First-principles data

pristine In0.5Ga0.5As(110), surface Ga atom (bonded to 3 As, and to N of the adsorbate; 0.6 Å below the adsorbate-free surface's top heavy atom) beside intact adsorbed NH3, coverage 0.69 per nm² by r2SCAN ΔSCF on r2SCAN+rVV10 geometries (remark: its lab check passed, but had no case like this; the alloy is an ordered stand-in) → core-level Ga 2p3/2 binding-energy shift (relative to the substrate's own line) 0.04 eV, initial-state part of the Ga 2p3/2 shift (relative to the substrate's own line) -0.26 eV, final-state (screening) part of the Ga 2p3/2 shift (relative to the substrate's own line) 0.30 eV